At the r2SCAN on HSE06 geometries level, a pair made of a H interstitial and C replacing O (Hᵢ–C_O) in corundum (Al₂O₃) (charge 0, spin 1/2, about C1 symmetry, nucleus: Al with 5 O at 1.84 to 2.03 Å, 1 C at 1.97 Å and 1 H at 2.11 Å, 1.97 Å from the atom with the most spin) (remark: the isotropic part lacks core polarization) shows an isotropic ²⁷Al hyperfine coupling a of 38.7 MHz and an axial ²⁷Al hyperfine coupling b (A∥ = a + 2b) of 6.89 MHz.